{"compound": "Ni3In", "space_group": "P63/mmc", "system": "at 4 GPa", "method": "r²SCAN", "net spin moment [μB/atom]": 0.21}
{"compound": "MgLa2CoO6", "space_group": "R-3", "system": "+0.8% uniaxial strain along [0001]", "method": "GGA-PBEsol", "net spin moment [μB/atom]": 0.10}
{"compound": "V2Cu3Ni3", "space_group": "Pmmm", "method": "TASK", "net spin moment [μB/atom]": 0.66}
{"compound": "VSeS", "space_group": "Pm", "system": "in the TaSeS lattice", "method": "HSE06+D3(BJ)", "net spin moment [μB/atom]": 0.35}
{"compound": "TiRu6Ge6", "space_group": "P6/mmm", "method": "HISS", "net spin moment [μB/atom]": 0.36}
{"compound": "TlCdCrBr6", "space_group": "P312", "method": "mTASK", "net spin moment [μB/atom]": 0.33}
{"compound": "VO", "space_group": "P-62m", "system": "on the lattice of TiO", "method": "TASK", "remark": "doubtful", "net spin moment [μB/atom]": 0.32}
{"compound": "Sr2FeCuO4", "space_group": "C2/m", "system": "under an applied pressure of 3 GPa", "method": "PBE0", "net spin moment [μB/atom]": 0.00}